Relaxed structures from a DFT study of Ni(dmap) adsorbed on Al/Ni-terminated NiAl(110) precovered with 5.3 Al(CH3) per nm²

They can include metastable forms and reference structures, such as a clean host or a free molecule. Learned potentials proposed many of the starting structures, and made any amorphous part.

A slab (Al37C10H27NNi33O), relaxed in rev-vdW-DF2 with the first 32 atoms held:
109
Lattice="9.9787 0 0 -3.3262 9.408 0 0 0 25" pbc="T T F"
Ni 0 0 6
Al 2.495 0 6
Ni 4.989 0 6
Al 7.484 0 6
Al -0.832 2.352 6
Ni 1.663 2.352 6
Al 4.158 2.352 6
Ni 6.652 2.352 6
Ni -1.663 4.704 6
Al 0.832 4.704 6
Ni 3.326 4.704 6
Al 5.821 4.704 6
Al -2.495 7.056 6
Ni 0 7.056 6
Al 2.495 7.056 6
Ni 4.989 7.056 6
Al 0.832 1.176 8.037
Ni 3.326 1.176 8.037
Al 5.821 1.176 8.037
Ni 8.316 1.176 8.037
Ni 0 3.528 8.037
Al 2.495 3.528 8.037
Ni 4.989 3.528 8.037
Al 7.484 3.528 8.037
Al -0.832 5.88 8.037
Ni 1.663 5.88 8.037
Al 4.158 5.88 8.037
Ni 6.653 5.88 8.037
Ni -1.663 8.232 8.037
Al 0.832 8.232 8.037
Ni 3.326 8.232 8.037
Al 5.821 8.232 8.037
Al 7.469 0.007 10.038
Ni 9.964 0.005 10.038
Al 4.169 2.353 10.039
Al 5.814 4.697 10.049
Ni 0.01 7.041 10.047
Ni 4.982 7.056 10.045
Al -0.84 9.395 10.043
Ni 5.001 0.01 10.065
Ni 6.649 2.339 10.074
Al -0.835 2.366 10.056
Ni 1.684 2.389 10.099
Al 0.836 4.7 10.091
Ni 3.295 4.684 10.116
Ni 8.315 4.702 10.073
Al 2.493 7.038 10.066
Al -2.491 7.082 10.058
Ni 3.415 1.145 11.969
Al 0.842 1.159 12.01
Ni 8.216 1.208 12.019
Ni 5.017 3.466 11.977
Al -0.855 5.912 12.049
Ni 6.64 5.915 12.011
Ni 3.31 8.274 12.016
Ni -0.023 3.505 12.131
Al 4.223 5.851 12.109
Al 0.827 8.211 12.052
Al 5.74 8.304 12.106
Al 7.436 3.576 12.159
Ni 1.722 5.847 12.184
Ni -1.689 8.286 12.201
Al 2.539 3.464 12.348
Al 5.842 1.129 12.727
Al -0.751 2.125 13.927
Al 2.648 0.209 13.996
Ni 3.918 2.392 14.015
Al 0.629 4.804 14.009
Al 7.357 7.017 13.958
Al 2.555 7.186 13.956
O 5.543 1.173 14.554
H 5.839 4.412 15.021
H 4.255 5.2 15.031
H 6.95 2.519 15.271
C 6.244 1.742 15.65
C 4.923 4.552 15.611
H 7.665 0.111 15.782
C -0.152 1.834 15.793
H 0.898 2.156 15.825
N 4.271 3.254 15.854
H -1.13 4.759 15.867
C -0.077 5.086 15.856
C 2.643 7.075 15.932
H 5.709 7.116 15.89
C 6.807 7.158 15.853
C -0.46 9.158 15.921
H -0.19 0.774 16.077
H -0.053 6.154 16.115
H -0.639 8.091 16.113
H 2.359 4.068 16.18
H 0.579 9.379 16.19
H 2.424 6.058 16.275
H 3.628 7.359 16.327
H -2.862 8.122 16.277
C 7.007 0.692 16.441
H 1.889 7.734 16.383
H -0.704 2.417 16.543
H 7.204 6.363 16.501
H 2.198 0.32 16.583
C 5.223 2.383 16.577
H 5.164 5.036 16.576
C 3.095 3.462 16.715
H 0.435 4.54 16.661
H 6.3 0.006 16.92
H 2.645 2.495 16.967
H 4.644 1.583 17.059
H 7.617 1.158 17.226
H 5.73 2.961 17.376
H 3.381 3.984 17.651

A slab (Al37C10H27NNi33O), relaxed in rev-vdW-DF2 with the first 32 atoms held:
109
Lattice="9.9787 0 0 -3.3262 9.408 0 0 0 25" pbc="T T F"
Ni 0 0 6
Al 2.495 0 6
Ni 4.989 0 6
Al 7.484 0 6
Al -0.832 2.352 6
Ni 1.663 2.352 6
Al 4.158 2.352 6
Ni 6.652 2.352 6
Ni -1.663 4.704 6
Al 0.832 4.704 6
Ni 3.326 4.704 6
Al 5.821 4.704 6
Al -2.495 7.056 6
Ni 0 7.056 6
Al 2.495 7.056 6
Ni 4.989 7.056 6
Al 0.832 1.176 8.037
Ni 3.326 1.176 8.037
Al 5.821 1.176 8.037
Ni 8.316 1.176 8.037
Ni 0 3.528 8.037
Al 2.495 3.528 8.037
Ni 4.989 3.528 8.037
Al 7.484 3.528 8.037
Al -0.832 5.88 8.037
Ni 1.663 5.88 8.037
Al 4.158 5.88 8.037
Ni 6.653 5.88 8.037
Ni -1.663 8.232 8.037
Al 0.832 8.232 8.037
Ni 3.326 8.232 8.037
Al 5.821 8.232 8.037
Al 7.488 0.019 10.005
Ni -1.649 4.718 10.037
Al 5.825 4.697 10.015
Al 2.49 7.043 10.047
Ni 4.988 7.057 10.024
Ni 6.644 9.384 10.028
Ni 5.002 0.024 10.052
Al 4.158 2.346 10.069
Ni 6.637 2.338 10.103
Al -0.813 2.381 10.088
Ni 1.682 2.366 10.125
Al 0.844 4.676 10.143
Ni 3.308 4.702 10.084
Ni 0.01 7.018 10.056
Al -2.483 7.069 10.057
Al -0.84 9.388 10.058
Ni 5.042 3.546 11.948
Ni 3.332 8.316 11.94
Al 0.744 1.082 12.036
Ni 3.309 1.167 12.017
Ni 8.232 1.166 11.951
Ni 6.638 5.866 11.972
Al 0.831 8.234 12.014
Al 7.531 3.562 12.122
Al -0.82 5.856 12.059
Al 4.236 5.875 12.102
Al 5.74 8.239 12.135
Ni 1.778 5.944 12.196
Ni -1.712 8.209 12.197
Ni 0.062 3.401 12.304
Al 2.588 3.552 12.265
Al 5.79 1.167 12.507
Al 2.656 7.35 13.929
Al 7.442 6.831 13.95
Al -0.596 9.371 14.03
Al 0.671 4.992 14.056
Ni 3.634 2.339 14.154
O 5.524 1.557 14.294
Al 1.231 2.323 14.32
H 8.188 1.62 14.615
H 6.419 3.4 14.624
H 4.883 4.821 14.932
C 6.268 2.428 15.148
C 7.616 1.871 15.521
H 3.21 5.022 15.5
H -0.057 0.584 15.77
C 4.197 4.632 15.77
H 0.455 7.792 15.823
C 3.122 7.75 15.807
C -0.061 8.76 15.849
C 7.083 6.559 15.875
H 4.217 7.727 15.916
C 0.612 1.423 16.012
N 4.082 3.183 16.028
C 0.378 5.122 16.035
H 2.791 8.778 16.004
H 7.531 0.97 16.145
H 8.177 2.635 16.077
H 7.102 5.485 16.117
H 6.083 6.943 16.127
H -0.364 5.909 16.229
H 3.959 0.082 16.289
C 5.417 2.643 16.38
H -0.031 4.189 16.449
H -2.175 7.066 16.53
H -0.923 8.656 16.522
H 1.461 1.02 16.57
H 1.281 5.384 16.604
H 2.677 7.096 16.569
H 0.072 2.103 16.685
H 4.564 5.155 16.673
H 5.273 1.668 16.872
H 2.207 3.404 16.991
H 5.918 3.32 17.099
C 3.202 3.002 17.201
H 3.119 1.937 17.442
H 3.627 3.537 18.072

A slab (Al37C10H27NNi33O), relaxed in rev-vdW-DF2 with the first 32 atoms held:
109
Lattice="9.9787 0 0 -3.3262 9.408 0 0 0 25" pbc="T T F"
Ni 0 0 6
Al 2.495 0 6
Ni 4.989 0 6
Al 7.484 0 6
Al -0.832 2.352 6
Ni 1.663 2.352 6
Al 4.158 2.352 6
Ni 6.652 2.352 6
Ni -1.663 4.704 6
Al 0.832 4.704 6
Ni 3.326 4.704 6
Al 5.821 4.704 6
Al -2.495 7.056 6
Ni 0 7.056 6
Al 2.495 7.056 6
Ni 4.989 7.056 6
Al 0.832 1.176 8.037
Ni 3.326 1.176 8.037
Al 5.821 1.176 8.037
Ni 8.316 1.176 8.037
Ni 0 3.528 8.037
Al 2.495 3.528 8.037
Ni 4.989 3.528 8.037
Al 7.484 3.528 8.037
Al -0.832 5.88 8.037
Ni 1.663 5.88 8.037
Al 4.158 5.88 8.037
Ni 6.653 5.88 8.037
Ni -1.663 8.232 8.037
Al 0.832 8.232 8.037
Ni 3.326 8.232 8.037
Al 5.821 8.232 8.037
Ni 6.646 2.331 10.034
Al 9.138 2.337 10.049
Al 4.161 2.365 10.01
Al 2.499 7.044 10.022
Ni 4.999 7.059 10.042
Al -0.839 9.396 10.045
Ni 1.656 9.403 10.025
Al 7.488 0.006 10.05
Ni 1.682 2.377 10.053
Ni -1.639 4.721 10.131
Al 0.844 4.708 10.063
Ni 3.322 4.69 10.095
Al 5.844 4.729 10.091
Al -2.484 7.029 10.136
Ni -0.016 7.058 10.084
Ni 6.659 9.371 10.056
Ni 3.335 1.237 11.949
Al 0.82 1.181 12.007
Ni 0.002 3.534 11.987
Ni 4.905 3.511 11.953
Ni 1.738 5.882 11.975
Ni 3.311 8.213 11.979
Al 5.819 8.211 12.048
Al 5.742 1.178 12.128
Al 7.399 3.441 12.059
Al 4.208 5.899 12.139
Al 0.906 8.225 12.106
Ni 8.259 1.158 12.152
Ni -1.567 8.297 12.186
Ni 6.729 5.767 12.287
Al -0.727 5.923 12.262
Al 2.473 3.497 12.526
Al 2.607 0.284 13.938
Al 4.142 9.204 13.942
Al -0.623 2.358 13.988
Ni 0.368 4.728 14.092
Al 7.262 7.376 14.05
O 2.111 3.675 14.323
Al 7.928 4.73 14.314
H 4.785 4.512 14.825
H 1.176 7.571 14.902
H 2.857 6.106 14.973
H 4.5 2.789 15.141
C 4.271 3.803 15.495
C 2.783 4.043 15.523
H 0.146 0.695 15.812
C -0.207 1.732 15.826
C 2.458 5.495 15.8
N 0.988 5.696 15.841
C 0.72 7.138 15.804
H -0.361 7.304 15.778
C 2.979 0.57 15.859
H 6.786 3.075 15.937
C 3.759 9.124 15.878
C 6.943 7.371 16.032
H 4.058 0.463 16.051
H 2.695 1.59 16.137
C 7.324 4.022 16.092
H 3.216 8.204 16.132
H 6.454 0.572 16.17
H 5.952 6.92 16.205
H 0.596 2.341 16.259
H 2.349 3.427 16.336
H 8.899 1.786 16.49
H 4.675 3.917 16.51
H 6.934 8.379 16.467
H 4.669 9.155 16.489
H -0.889 9.296 16.528
H 6.654 4.719 16.612
H -2.308 6.776 16.602
H 8.176 3.807 16.745
H 1.137 7.635 16.7
H 2.913 5.837 16.752
C 0.449 5.188 17.122
H 0.536 4.099 17.188
H -0.609 5.459 17.2
H 0.996 5.649 17.967

A slab (Al37C10H27NNi33O), relaxed in rev-vdW-DF2 with the first 32 atoms held:
109
Lattice="9.9787 0 0 -3.3262 9.408 0 0 0 25" pbc="T T F"
Ni 0 0 6
Al 2.495 0 6
Ni 4.989 0 6
Al 7.484 0 6
Al -0.832 2.352 6
Ni 1.663 2.352 6
Al 4.158 2.352 6
Ni 6.652 2.352 6
Ni -1.663 4.704 6
Al 0.832 4.704 6
Ni 3.326 4.704 6
Al 5.821 4.704 6
Al -2.495 7.056 6
Ni 0 7.056 6
Al 2.495 7.056 6
Ni 4.989 7.056 6
Al 0.832 1.176 8.037
Ni 3.326 1.176 8.037
Al 5.821 1.176 8.037
Ni 8.316 1.176 8.037
Ni 0 3.528 8.037
Al 2.495 3.528 8.037
Ni 4.989 3.528 8.037
Al 7.484 3.528 8.037
Al -0.832 5.88 8.037
Ni 1.663 5.88 8.037
Al 4.158 5.88 8.037
Ni 6.653 5.88 8.037
Ni -1.663 8.232 8.037
Al 0.832 8.232 8.037
Ni 3.326 8.232 8.037
Al 5.821 8.232 8.037
Al 7.483 0.001 10.029
Ni -1.659 4.701 10.033
Al 5.829 4.692 10.023
Al 2.491 7.043 10.05
Ni 4.983 7.045 10.025
Al -2.49 7.063 10.047
Ni 6.65 9.392 10.034
Ni 5.014 0.016 10.073
Ni 6.652 2.331 10.105
Al -0.805 2.374 10.081
Ni 1.692 2.365 10.131
Al 4.174 2.352 10.059
Al 0.84 4.676 10.112
Ni 3.312 4.701 10.086
Ni 0.013 7.035 10.056
Al -0.833 9.396 10.051
Ni 8.263 1.167 11.947
Ni 3.342 1.181 11.989
Ni 5.072 3.531 11.963
Al -0.845 5.866 12.022
Ni 6.654 5.856 11.988
Al 0.83 8.225 12.044
Ni 3.332 8.247 11.993
Al 0.76 1.089 12.072
Ni 1.725 5.893 12.145
Al 4.239 5.866 12.11
Ni -1.697 8.22 12.142
Al 5.746 8.238 12.102
Ni 0.106 3.429 12.237
Al 7.555 3.545 12.151
Al 2.625 3.558 12.27
Al 5.823 1.135 12.463
Al 7.433 6.929 13.934
Al 2.699 0.008 14
Al 0.556 5.001 14.029
Al 2.565 7.217 13.952
Ni 3.746 2.352 14.121
O 5.543 1.404 14.259
Al 1.312 2.393 14.311
H 5.689 4.413 14.811
H 7.005 2.736 14.902
H 8.025 0.481 14.996
H 4.104 5.119 15.154
C 6.402 1.885 15.292
C 4.907 4.507 15.576
C 7.324 0.79 15.786
C 6.911 7.11 15.833
N 4.377 3.179 15.935
C -0.032 5.125 15.935
C 2.73 7.068 15.93
H 5.813 7.163 15.879
C -0.263 9.028 15.922
H 0.203 0.832 16.047
C 0.419 1.909 16.029
H -1.031 4.663 15.999
H -0.535 2.447 16.087
H 0.77 9.344 16.118
H 3.397 9.335 16.084
H -0.356 7.972 16.201
H 2.45 6.061 16.264
H -0.111 6.164 16.276
H 3.756 7.263 16.274
H -2.673 8.041 16.259
C 5.502 2.346 16.424
H 2.058 7.767 16.444
H 5.316 5.002 16.476
H 7.246 6.279 16.47
H 2.396 0.201 16.575
H 0.614 4.591 16.646
H 7.901 1.126 16.658
H 2.576 3.956 16.718
H 5.072 1.464 16.921
H 1.002 2.155 16.926
C 3.421 3.341 17.045
H 6.084 2.913 17.179
H 3.054 2.358 17.359
H 3.912 3.838 17.905

A slab (Al37C5H15Ni32), relaxed in rev-vdW-DF2 with the first 32 atoms held:
89
Lattice="9.9787 0 0 -3.3262 9.408 0 0 0 25" pbc="T T F"
Ni 0 0 6
Al 2.495 0 6
Ni 4.989 0 6
Al 7.484 0 6
Al -0.832 2.352 6
Ni 1.663 2.352 6
Al 4.158 2.352 6
Ni 6.652 2.352 6
Ni -1.663 4.704 6
Al 0.832 4.704 6
Ni 3.326 4.704 6
Al 5.821 4.704 6
Al -2.495 7.056 6
Ni 0 7.056 6
Al 2.495 7.056 6
Ni 4.989 7.056 6
Al 0.832 1.176 8.037
Ni 3.326 1.176 8.037
Al 5.821 1.176 8.037
Ni 8.316 1.176 8.037
Ni 0 3.528 8.037
Al 2.495 3.528 8.037
Ni 4.989 3.528 8.037
Al 7.484 3.528 8.037
Al -0.832 5.88 8.037
Ni 1.663 5.88 8.037
Al 4.158 5.88 8.037
Ni 6.653 5.88 8.037
Ni -1.663 8.232 8.037
Al 0.832 8.232 8.037
Ni 3.326 8.232 8.037
Al 5.821 8.232 8.037
Al 7.474 0.005 10.019
Al 4.163 2.349 10.036
Ni 6.662 2.355 10.045
Al 5.818 4.705 10.044
Ni 4.991 7.062 10.049
Ni 9.967 0.013 10.062
Al -0.823 2.387 10.072
Ni 1.665 2.353 10.063
Ni -1.656 4.725 10.067
Al 0.837 4.693 10.125
Ni 3.309 4.7 10.086
Ni 0.005 7.038 10.066
Al 2.487 7.027 10.073
Al -2.484 7.088 10.068
Al -0.847 9.384 10.066
Ni 1.653 9.393 10.051
Ni 3.354 1.169 11.997
Ni 8.24 1.196 11.984
Ni 4.987 3.496 11.964
Ni 6.649 5.915 12.004
Ni 3.332 8.263 11.983
Al 0.823 1.175 12.069
Al 7.421 3.585 12.139
Al 4.241 5.849 12.134
Al -0.809 5.876 12.092
Al 0.833 8.218 12.09
Al 5.755 8.289 12.143
Al 5.799 1.169 12.195
Al 2.531 3.469 12.17
Ni -1.702 8.242 12.248
Ni -0.051 3.479 12.261
Ni 1.78 5.87 12.258
Al 2.596 0.163 13.983
Al 9.031 2.112 13.986
Al 7.4 6.892 13.999
Al 2.643 7.261 13.984
Al 0.789 4.737 14.08
C 2.702 0.413 15.934
C 8.818 1.714 15.9
C 7.211 6.695 15.947
C 2.981 7.58 15.896
H 8.619 0.639 16.033
H 3.635 8.457 16.013
C 0.717 4.744 16.056
H 3.181 1.375 16.173
H 6.797 5.706 16.198
H 7.958 2.265 16.317
H 6.524 7.459 16.346
H 1.703 0.399 16.396
H -0.281 4.462 16.422
H 3.478 6.714 16.361
H -0.03 9.023 16.405
H -0.272 1.976 16.491
H 1.439 4.015 16.462
H 0.968 5.727 16.477
H -1.804 6.808 16.468
H 2.056 7.778 16.459
